First-principles data

PBEsol + a Boltzmann size-effect model run on NbRh (space group Pmma), (011) single crystal, transport along [01-1], fully diffuse surface scattering (p = 0) (remark: not checked against measurements; its bulk resistivity comes from a calculation that missed its lab check; the lattice has imaginary phonons at 295 K in one or more functionals) finished: resistivity of a 5 nm wide square wire at 295 K = 40.6 micro-ohm cm, resistivity of a 10 nm wide square wire at 295 K = 33.5 micro-ohm cm, resistivity of a 20 nm wide square wire at 295 K = 30.1 micro-ohm cm
r²SCAN + a Boltzmann size-effect model run on MoPt (space group Pmma), (110) top surface, current in that plane and perpendicular to [001], single crystal with fully diffuse surfaces (remark: not checked against measurements; its bulk resistivity comes from a calculation that missed its lab check) finished: resistivity of a 5 nm wide square wire at 295 K = 32.0 micro-ohm cm, resistivity of a 10 nm wide square wire at 295 K = 23.4 micro-ohm cm, resistivity of a 20 nm wide square wire at 295 K = 19.2 micro-ohm cm
PBEsol + a Boltzmann size-effect model run on L12 scandium trialuminide, Fuchs–Sondheimer p = 0, no grain-boundary scattering, averaged over orientations (remark: not checked against measurements; its bulk resistivity comes from a calculation that missed its lab check) finished: resistivity of a 5 nm wide square wire at 295 K = 31.4 micro-ohm cm, resistivity of a 10 nm wide square wire at 295 K = 18.9 micro-ohm cm, resistivity of a 20 nm wide square wire at 295 K = 12.4 micro-ohm cm, resistivity of a 50 nm wide square wire at 295 K = 8.55 micro-ohm cm
r²SCAN + a Boltzmann size-effect model run on cubic zirconium nitride, (111) single crystal, transport along [10-1], fully diffuse surface scattering (p = 0) (remark: not checked against measurements; its bulk resistivity comes from a calculation that missed its lab check; the phonons aren't converged) finished: resistivity of a 5 nm wide square wire at 295 K = 27.5 micro-ohm cm, resistivity of a 10 nm wide square wire at 295 K = 20.4 micro-ohm cm, resistivity of a 20 nm wide square wire at 295 K = 17.1 micro-ohm cm